Computed values

HSE06 run on rhombohedral LaAlO3 [R-3c], interstitial Ga, in the lowest form on its migration path (remark: rough, as the host's stress is far from linear; a rival form or path lies close; not checked against measurements) finished: lowest principal value of the elastic dipole (positive if it expands the crystal) (charge +1, Fermi level at the valence band top) = 21.2 eV, middle principal value of the elastic dipole (positive if it expands the crystal) (charge +1, Fermi level at the valence band top) = 23.4 eV, highest principal value of the elastic dipole (positive if it expands the crystal) (charge +1, Fermi level at the valence band top) = 41.7 eV
r²SCAN ΔSCF on r²SCAN+rVV10 geometries run on hydroxylated wurtzite ZnO(10-10) with 3.0 terminal OH, 3.0 bridging OH and 3.0 H2O per nm², Al atom (in C2H6Al; bonded to 2 C, and to 2 O of the surface) of the adsorbed product of the step O-H* + AlMe3 → O-AlMe2* + CH4, coverage 0.75 per nm² (remark: its lab check passed, but had no case like this; its calibration, in a metal, may not carry over; the product may have lower forms) finished: core-level Al 2p3/2 binding energy (from the vacuum level of the adsorbate-free surface, calibrated to one measured line) = 77.62 eV
HSE06 run on monoclinic HfO2 [P21/c], Sn on Hf's site next to interstitial Cu, charge 0, spin 1/2, about C1 symmetry, nucleus: O with 1 Cu at 2.03 Å and 3 Hf at 2.12 to 2.18 Å, 2.58 Å from the atom with the most spin (remark: this charge is never the stable one) finished: principal ¹⁷O hyperfine value (smallest in size) = -90.9 MHz, principal ¹⁷O hyperfine value (middle in size) = -91.3 MHz, principal ¹⁷O hyperfine value (largest in size) = -130 MHz, core-polarization part of the isotropic ¹⁷O hyperfine coupling = 9.43 MHz
PBEsol run on cobalt disilicide [Fm-3m], random substitution of silicon by aluminum, 12.1 per 100 lattice sites, or 18% of the Si sites finished: density = 4.94 g/cm³, volume change from the perfect crystal with as many sites (uncertain by 0.5 points or more) = 2.7 %
r²SCAN+rVV10 run on Os/1T-ZrS2 monolayer (single adatom) (remark: this method missed its lab check on barriers; a lower route may have been missed; assumes that the spin changes freely along the path) finished: hopping diffusion barrier in the easiest direction = 0.881 eV
a mean-field microkinetic model on rev-vdW-DF2 (worse than guessing on published processes) run on thermal ALD of ZrSi2 on Si-terminated ZrSi2(021) (axes c < a < b) from Zr(CH3)2Cp2, then SiH2Cl2, doses: 10 Pa for 2 s then 100 Pa for 10 s, with 5 s purges (remark: this model missed its lab check; the model has no sink for the precursor's carbon, so any that stays limits growth; some by-products' volatility is assumed; no growth of ZrSi2, with solid C favoured; that may be false, as this functional puts deposition too far uphill) finished: net Si growth per cycle (300 °C) = 0.00 atoms/nm², net Zr growth per cycle (300 °C) = 0.00 atoms/nm², net Si growth per cycle (400 °C) = 0.00 atoms/nm², net Zr growth per cycle (400 °C) = 0.00 atoms/nm²
PBEsol on r²SCAN geometries run on niobium disilicide [P6_222], diffusion of interstitial Cu (remark: not checked against measurements) finished: migration barrier (along [100]) = 1.51 eV, migration barrier (in all three dimensions) = 1.85 eV, solution energy at the highest saddle (against bulk Cu) = 3.70 eV
HSE06 run on A-type lanthanum(III) oxide, O–Y defect pair (O_i–Y_La), charge -1, spin 1/2, about Cs symmetry, nucleus: Y with 7 O at 2.17 to 3.03 Å, part of the defect, 2.17 Å from the atom with the most spin (remark: this charge is never the stable one; the isotropic part lacks core polarization) finished: isotropic ⁸⁹Y hyperfine coupling a = 1.84 MHz, axial ⁸⁹Y hyperfine coupling b (A∥ = a + 2b) = -0.87 MHz
harmonic transition-state theory on optB88-vdW//rev-vdW-DF2 run on reaction ZrCpCl2* → ZrCpCl* + Cl* on Al-terminated D023-ZrAl3(110) (remark: the same calculation in rev-vdW-DF2 missed its lab check on barriers) finished: log10 of the forward rate constant in s⁻¹ (200 °C) = 8.7, log10 of the forward rate constant in s⁻¹ (300 °C) = 9.4, log10 of the forward rate constant in s⁻¹ (400 °C) = 9.9, log10 of the backward rate constant in s⁻¹ (300 °C, per site at unit coverages) = 7.6
r²SCAN molecular dynamics run on initially bare W(110), then modified (added O: 1.2 per nm²), recoil ejection of W from the surface, kick along the outward normal to the W atom, which has 10 W-W and 1 W-O bonds to the surface and lies 1.16 Å below the highest atom, 0.85 nm² cell at 0 K (remark: not checked against measurements; the free atom's calculated spin isn't the real one's) finished: outward kinetic energy left to the W once it has escaped (estimated after a recoil of 11.45 eV) = 0.47 eV, outward kinetic energy left to the W once it has escaped (estimated after a recoil of 12.84 eV) = 1.10 eV, outward kinetic energy left to the W once it has escaped (estimated after a recoil of 13.55 eV) = 1.08 eV, outward kinetic energy left to the WO once it has escaped (estimated after a recoil of 14.72 eV) = 1.98 eV
r2SCAN run on nickel trialuminide [Pnma], cementite-type structure, axes c < a < b, in shear on (010) along [001], other stresses relaxed finished: strain normal to the plane (at 1.4% shear strain) = 0.0 %, strain normal to the plane (at 3.5% shear strain) = 0.1 %, strain normal to the plane (at 7% shear strain) = 0.3 %, strain normal to the plane (at 10.5% shear strain) = 1.0 %, strain normal to the plane (at 14% shear strain) = 1.8 %, strain normal to the plane (at 15.8% shear strain) = 2.3 %
LAK with a full core hole on r²SCAN geometries run on amorphous In-Ga-Zn oxide (In:Ga:Zn = 4:1:1), O atom (neighbours In at 2.09 Å (which has 4 O), In at 2.17 Å (6 O), In at 2.19 Å (5 O), In at 2.27 Å (6 O)), defect-free, quenched sample 7, 1 eV broadening, energy scale calibrated to ZnO's measured peak (remark: such values missed their lab check; a learned potential made the glass) finished: onset of the O K-edge absorption (where the cross-section reaches 0.25 Mb) = 531.68 eV, centroid of the O K-edge absorption (over 528 to 548 eV) = 538.07 eV, peak energy of the O K-edge absorption (1st of 3 peaks) = 533.3 eV, peak energy of the O K-edge absorption (2nd of 3 peaks) = 536.6 eV, peak energy of the O K-edge absorption (3rd of 3 peaks) = 539.7 eV
ωB97M-V/SMD//B3LYP-D4 run on first transition state in the aqueous cleavage of the Ga-N bond of Ga(NH2)2(NH3)-NHGa(NH2)2(NH3) (a cluster model of GaN) by H2O2 (keeping its O-O bond), 3 further explicit waters, etchant at 1 mol/L, a path on which the metal first binds the new group; at this point: Ga-O forms finished: Ga-N Wiberg bond order (bond to the leaving group) = 0.54, intrinsic atomic orbital charge on the central Ga = 1.19 e, intrinsic atomic orbital charge on the leaving N = -0.91 e, Ga-O Wiberg bond order (forming bond) = 0.15
rev-vdW-DF2 on r²SCAN+rVV10 geometries run on Si28B6P4O75 model of BPSG with three B and two P for every 14 Si, reaction P-O + HBr → P-Br + H-O of one molecule with one P-O bond, at one 1.56 Å bond picked as typical, with the attacked P bonded to 4 O, and the leaving O to 1 P and 1 Si at an angle of 138° to the bond (remark: not checked against measurements; the glass is a bond-switching model) finished: energy of the molecule beside the bond before it reacts (relative to the free gas and the empty glass) = -0.44 eV
HSE06-D3(BJ)//r²SCAN+rVV10 run on Ge(111) with a monolayer of H (one on each outermost Ge atom), etch step (*Ge)3GeCl + HCl(g) → (*Ge)2GeCl2 + *GeH (HCl breaking the Ge-Ge back bond), 1.25 nm² cell (remark: r2SCAN+rVV10 missed its lab check on barriers) finished: activation barrier (from the adsorbed state) = 2.19 eV, transition-state energy (relative to the separated reactants) = 1.92 eV, reverse barrier = 1.40 eV
r2SCAN run on c-indium sesquioxide, vacancy–Ti defect pair (VIn–TiIn), on the In site with 6 O neighbours at a mean 2.18 Å and the In site with 6 O neighbours at a mean 2.19 Å, net spin 2 μB at charge +2 and 1 μB at charge +1 (remark: the same atoms are lower as another defect; one charge would lose its carrier to a band; the host also self-traps holes; from an extrapolated curve; such barriers missed their lab check, and real ones can be far lower) finished: classical capture barrier from the configuration-coordinate curves (hole capture at charge +1) = 0.14 eV, Marcus capture barrier (hole capture at charge +1) = 0.15 eV
r2SCAN run on amorphous In-Ga mixed oxide with a molar In-to-Ga ratio of 1:1, O atom (bonded to 2 In and 1 Ga; 2.47 Å from the defect) at an O vacancy (charge 0; the missing O was bonded to 3 Ga; nearest metals Ga at 1.5 Å, Ga at 1.6 Å, Ga at 2.4 Å, In at 3.4 Å and Ga at 3.4 Å) (remark: such values missed their lab check; a learned potential made the glass; the sign means little, as η is near 1) finished: quadrupole coupling C_Q of ¹⁷O = 3.73 MHz, field-gradient asymmetry η = 0.91
HSE06 run on indium(III) phosphide, Nb substituting for In (NbIn), net spin 0 μB at charge +2 and 1 μB at charge +1 (remark: from an extrapolated curve; such barriers missed their lab check, and real ones can be far lower) finished: classical capture barrier from the configuration-coordinate curves (electron capture at charge +2) = 1.35 eV
HSE06 run on germanium substituting for indium near the interface of amorphous HfO2 on amorphous In3GaZn2O8, 0.7 Å into the amorphous In3GaZn2O8 from interface 2, at a site bonded to 6 O (remark: one site in one model) finished: net spin moment (charge state +1) = 0.00 μB, length of the Ge atom's shortest bond, to O (charge state +1) = 1.790 Å, intrinsic atomic orbital (IAO) charge of the Ge atom (charge state +1) = 1.53 e
LAK on r²SCAN geometries run on amorphous In-Ga oxide (In:Ga = 2:1), In atom (bonded to 7 O; 2.85 Å from the defect) at interstitial H (charge +1; as a hydroxyl; nearest metals In at 2.5 Å, In at 2.5 Å, In at 2.6 Å, In at 2.9 Å and Ga at 3.0 Å) (remark: such values missed their lab check, which had only other elements; a learned potential made the glass) finished: quadrupole coupling C_Q of ¹¹⁵In = -160 MHz
r2SCAN run on non-crystalline In–Ga–Zn oxide with [In]:[Ga]:[Zn] = 3:2:1, In atom (with a share of the trapped electrons; neighbours O at 2.12, 2.24, 2.25, 2.34 and 2.36 Å; nearest metal In at 2.87 Å; 3.97 Å from the defect) at interstitial H (charge -1; as a hydroxyl; nearest metals Ga at 2.3 Å, Zn at 2.6 Å, In at 2.7 Å, Ga at 2.7 Å and Ga at 3.0 Å) (remark: a learned potential made the glass; it may ionize in a larger cell; metals trap two of the electrons, and in HSE06 such forms are almost never as stable as charge +1) finished: gain of s electrons in the atom's sphere (relative to the same atom without the defect) = 0.11
r²SCAN on HSE06 geometries run on bixbyite yttrium(III) oxide, vacancy–Hf defect pair (VY–HfY), charge -1, spin 1/2, on the Y site with 6 O at a mean 2.28 Å and the Y site with 6 O at a mean 2.28 Å, about C1 symmetry, nucleus: Y with 6 O at 2.23 to 2.32 Å, 2.3 Å from the atom with the most spin (remark: this charge is never the stable one; the isotropic part lacks core polarization) finished: isotropic ⁸⁹Y hyperfine coupling a = 6.84 MHz, axial ⁸⁹Y hyperfine coupling b (A∥ = a + 2b) = -0.45 MHz
r²SCAN+rVV10 run on amorphous InGaZnO4 surface model (OH coverage = 6.9 nm⁻²), band of the rock of SiH2 bonded to two O (mixed with the skeletal bend at SiH2 bonded to two O; one mode per cell) at the reacting site after the step O-H* + O-SiH2(NHtBu)* → (O)2SiH2* + tBuNH2 (earlier: SiH2(NHtBu)2 binds at O-H and loses NHtBu as tBuNH2), 1.2 nm² cell (remark: one small patch, and a learned potential made the glass; the product may have lower forms) finished: share of the named motion in the band = 45 %
LAK on r²SCAN geometries run on amorphous In-Ga-Zn oxide (In:Ga:Zn = 3:1:1), O atom (bonded to 1 In, 1 Ga and 1 Zn; 3.93 Å from the defect) at interstitial H (charge -1; as a hydroxyl; nearest metals Ga at 2.4 Å, Zn at 2.5 Å, In at 2.6 Å, In at 2.8 Å and In at 2.9 Å) (remark: such values missed their lab check; a learned potential made the glass; it may ionize in a larger cell; metals trap two of the electrons, and in HSE06 such forms are almost never as stable as charge +1; includes a lasting rearrangement of the glass) finished: quadrupole coupling C_Q of ¹⁷O = -3.60 MHz
HSE06 on r²SCAN geometries run on amorphous In-Ga-Zn oxide (In:Ga:Zn = 5:1:3), Zn atom (bonded to 4 O; 3.71 Å from the defect) at an O vacancy with one H 2.4 Å away (charge -1; as H on metal; the missing O was bonded to 2 In, 1 Ga and 1 Zn; the metals nearest to the vacant site are In at 1.5 Å, In at 1.8 Å, Zn at 2.6 Å, Ga at 2.9 Å and Zn at 3.7 Å) (remark: such values missed their lab check; a learned potential made the glass; it may ionize in a larger cell; metals trap two of the electrons, and in HSE06 such forms are almost never as stable as charge +1) finished: quadrupole coupling C_Q of ⁶⁷Zn = -13.1 MHz
r²SCAN with HSE06 band edges run on tetragonal lead titanium oxide [P4mm], Au interstitial defect (Au_i) (remark: a further charge may be stable; a lower state may be missing) finished: highest stable charge = 3 e, lowest stable charge = 1 e
LAK with a full core hole on r²SCAN geometries run on amorphous In-Zn mixed oxide with a molar In-to-Zn ratio of 5:1, O atom (neighbours In at 2.08 Å (which has 6 O), In at 2.09 Å (5 O), Zn at 2.15 Å (5 O), Zn at 2.36 Å (5 O)), defect-free, quenched sample 3, 1 eV broadening, energy scale calibrated to ZnO's measured peak (remark: not checked against measurements; a learned potential made the glass) finished: peak cross-section of the O K-edge absorption (1st of 3 peaks) = 0.85 Mb, peak cross-section of the O K-edge absorption (2nd of 3 peaks) = 0.86 Mb, peak cross-section of the O K-edge absorption (3rd of 3 peaks) = 0.42 Mb
PW6B95-D3(BJ)//ωB97X-D3(BJ) run on protolysis of Ta(C5H5)(CO)4 with PH3 in the gas phase, yielding Ta(PH2)(CO)4 + CpH (remark: the same calculation in ωB97M-V missed its lab check on transition metals' reaction enthalpies) finished: reaction enthalpy at 298 K = 233.0 kJ/mol
r²SCAN with half a core hole run on non-crystalline In–Ga–Zn oxide with [In]:[Ga]:[Zn] = 3:1:2, hydroxyl's O at interstitial H (charge +1) (remark: such values missed their lab check; a learned potential made the glass; some sites aren't minima in HSE06; some sites include a lasting rearrangement of the glass) finished: onset of the O K-edge absorption (where the cross-section reaches 0.25 Mb, with 1 eV broadening, calibrated to ZnO's measured peak, mean over the 6 sites where it's bonded to 3 In) = 533.10 eV, centroid of the O K-edge absorption (over 528 to 548 eV, with 1 eV broadening, calibrated to ZnO's measured peak, mean over 29 sites) = 539.98 eV, centroid of the O K-edge absorption (over 528 to 548 eV, with 1 eV broadening, calibrated to ZnO's measured peak, lowest of 29 sites) = 539.21 eV, centroid of the O K-edge absorption (over 528 to 548 eV, with 1 eV broadening, calibrated to ZnO's measured peak, highest of 29 sites) = 540.86 eV, scatter (1σ) of the centroid of the O K-edge absorption (over 29 sites) = 0.32 eV, centroid of the O K-edge absorption (over 528 to 548 eV, with 1 eV broadening, calibrated to ZnO's measured peak, mean over the 3 sites where it's bonded to 2 In) = 539.87 eV
r²SCAN+rVV10 run on tetragonal (P42/nmc) HfO2 with Mg on 6.25% of the cation sites and W on 6.25% of the cation sites, stress-free, one quasi-random Hf28Mg2W2O64 cell (remark: not checked against measurements; the tetragonal cell is distorted, and is tetragonal only on average) finished: Hill bulk modulus = 167 GPa, Hill shear modulus = 50 GPa
B3LYP-D4/C-PCM run on fourth transition state (TS4) of F⁻ attack on the Si-Ge bond of the SiGe model cluster SiF3-Ge(GeH3)3 in water, 3 further explicit waters, etchant at 1 mol/L, associative path; at this point: H transfer finished: Si-Ge distance (bond to the leaving group) = 5.087 Å, magnitude of the imaginary frequency = 393 cm-1
r2SCAN run on amorphous In-Zn mixed oxide with a molar In-to-Zn ratio of 1:3, Zn atom (bonded to 4 O; 3.41 Å from the defect) at an O vacancy holding two H (charge 0; as two H on metals; the missing O was bonded to 1 In and 3 Zn; nearest metals In at 2.0 Å, Zn at 2.1 Å, Zn at 2.1 Å, Zn at 2.3 Å and In at 3.3 Å) (remark: such values missed their lab check; a learned potential made the glass) finished: quadrupole coupling C_Q of ⁶⁷Zn = 9.7 MHz, field-gradient asymmetry η = 0.82